Calculated properties

Calculations on a Ga atom (bonded to 5 O; to 4 O without the defect; 2.39 Å from the defect) at interstitial H (charge -1; as a hydroxyl; nearest metals Ga at 2.4 Å, In at 2.5 Å, In at 2.8 Å, In at 3.2 Å and Zn at 3.3 Å) in amorphous InGaZnO$_{4}$ generated with a cooling rate of 3 K/ps with HSE06 on r2SCAN geometries (remark: such values missed their lab check; a learned potential made the glass; it may ionize in a larger cell; metals trap two of the electrons, and in HSE06 such forms are almost never as stable as charge +1; includes a lasting rearrangement of the glass) yield a nuclear quadrupole coupling constant C_Q of ⁷¹Ga of -11.7 MHz.